First-principles data

At the GGA-PBEsol level, trigonal MgAs2O6 (P-31m) shows a formation energy of -1.70 eV/atom. At the r²SCAN level, tetragonal YTh3O4Te4 (P4mm) (ISPIN = 1) shows a formation energy of -2.81 eV/atom. At the VASP (PBEsol with hybrid band edges) level, a crystal of GaAs with magnesium doping of 10^18.3 per cm³, thermally annealed at 550 °C following 720 °C growth at anion share 0.9 under hydrogen at 10^−1 bar shows a log₁₀ of the free-hole density nh in cm⁻³ of 18.29, an acceptor level EA of 0.0203 eV, a log₁₀ of the solute saturation concentration in cm⁻³ of 18.60 and a thermodynamic supersaturation of -0.117 eV. At the r²SCAN level, tetragonal NaYF4 (P4/mmm) shows a magnetization M of 0.00 μB/atom. At the B3LYP-D3(BJ) level, SiH2Me(N(C(C)(C)C)C(C)(C)C), 200 °C shows an ETS(oxide) of 0.15 eV and a ΔE of reaction on oxide of -1.20 eV. According to r²SCAN, tetragonal SmTmBC2 (I4mm) (remark: 4f moments left out) has a magnetization M of 0.00 μB/atom. At the r²SCAN level, orthorhombic ZrTi2Ga (Cmcm) shows an average volume per atom of 18.4 Å³/atom. At the r2SCAN+rVV10 level, rhombohedral AuBO3 (R-3) shows an average volume per atom of 13.8 Å³/atom. According to our DFT code (PBEsol), SiO2: α-quartz with 1 B and 2 N added, and 1 O and 1 Si removed, structure c74516 has an energy relative to the starting structure of -1.68 eV. At the r²SCAN level, trigonal Li2TiF6 (P-31m) shows a calculated Eg (direct) of 5.33 eV. According to r2SCAN+rVV10, rhombohedral CaPtF6 (R-3) has a formation energy of -2.60 eV/atom. At the r²SCAN level, tetragonal TiNb4Ge3 (I4/mcm) shows a theoretical density of 8.07 g/cm^3, a cohesive energy of the solid of 5.84 eV/atom and a density of states at the Fermi level of 0.609 per eV per atom.